First-principles data

Crystal  Symmetry  Case  Method  Remark  Result  measured
Hg3Zn3Se5Te  P3m1  -  HLE16  -  orientationally averaged effective hole mass (harmonic average) 0.282 m_0  -
ScBi4LaO9  Cm, monoclinic  -  PBEsol  -  orientationally averaged effective hole mass (harmonic average) 1.308 m_0  -
AgRuF6  P-31c, trigonal  at p = 5 GPa  HSE06  doubtful  orientationally averaged effective hole mass (harmonic average) 2.711 m_0  -
GaRuCaBaO6  F-43m, cubic  -  r2SCAN  not the ground state; doubtful  orientationally averaged effective hole mass (harmonic average) 1.920 m_0  -
Al2Ga3InN6  R3, rhombohedral  biaxially strained by -2% in the (11-20) plane  PBEsol  -  orientationally averaged effective hole mass (harmonic average) 0.562 m_0; strain energy per atom 10.78 meV per atom; avg. in-plane stress (+ = tension) -7.384 GPa  -
SiC  P3m1  +1.5% shear strain between [11-20] and [0001]  PBEsol  -  orientationally averaged effective hole mass (harmonic average) 0.618 m_0; median optical excitation energy 7.179 eV; strain energy per atom 1.150 meV per atom; shear stress τ 2.375 GPa  SiC (6H, P63mc): hole mass 1 m_e (p-type, Hall measurements)
ZnNa2SiSe4  I-42m, tetragonal  -  WC  -  orientationally averaged effective hole mass (harmonic average) 0.953 m_0  -
La4SnPbO10  P2/m  +1.5% uniaxial strain along [010]  PBEsol  -  orientationally averaged effective hole mass (harmonic average) 1.797 m_0; strain energy per atom 2.081 meV per atom; uniaxial stress σ (positive in tension) 3.251 GPa  -